DFT (PBE) predicts that cubic K2SiF6 (+1.6% uniaxial deformation along [001], cell otherwise fixed) has a ΔE vs. the undeformed cell of -0.084 meV/atom and a longitudinal stress in uniaxial tension (+) or compression (−) of 0.496 GPa.
PET-OMat-S (machine-learned potential) gives HfZrO4 [Cmmm] (-0.8% uniaxial strain along [001]) a ΔE vs. the undeformed cell of 0.885 meV/atom and a longitudinal stress in uniaxial tension (+) or compression (−) of -2.824 GPa.
DFT-LDA gives Ca2SnSb [Amm2] (+1.6% biaxial strain in the (010) plane) (remark: doubtful) a ΔE vs. the undeformed cell of 3.579 meV/atom.
DFT (PBEsol) gives marcasite-type FeSe2 (under uniaxial strain of +3% in the [001] direction) (remark: doubtful) a ΔE vs. the undeformed cell of 9.442 meV/atom and a longitudinal stress in uniaxial tension (+) or compression (−) of 6.325 GPa.
GFN1-xTB (tight binding) predicts that W7Ta [P2/m] (under uniaxial strain of -0.75% in the [001] direction) has a ΔE vs. the undeformed cell of 0.970 meV/atom and a longitudinal stress in uniaxial tension (+) or compression (−) of -2.780 GPa.
CHGNet 0.3.0 (machine-learned potential) gives a nanosheet of ordered In0.5Ga0.5S (uniaxial Δa/a0 = +1%, with a the shortest lattice vector) a ΔE vs. the undeformed cell of 0.298 meV/atom and a uniaxial stress (tension positive) of 0.323 N/m.
DFT (PBE) gives TiO2 [P3_121] (under uniaxial strain of -0.5% in the [11-20] direction) a ΔE vs. the undeformed cell of 0.072 meV/atom and a longitudinal stress in uniaxial tension (+) or compression (−) of -0.250 GPa.
DFT (PBE) predicts that VTa3O10 [Pm] (under uniaxial strain of +1% in the [100] direction) has a ΔE vs. the undeformed cell of 0.722 meV/atom and a longitudinal stress in uniaxial tension (+) or compression (−) of 1.895 GPa.